DFT results

ZB GaAs, Be(Ga)-V(As) complex, charge -1, spin 1/2, about Cs symmetry, nucleus: As with 4 Ga at 2.45 to 2.49 Å, 2.49 Å from the atom with the most spin by DD-PBE0 on HSE06 geometries (remark: this charge is never the stable one; the isotropic part lacks core polarization) => isotropic hyperfine coupling to arsenic-75 121 MHz, b(⁷⁵As) (anisotropic hf term, A∥ = a + 2b) 15.6 MHz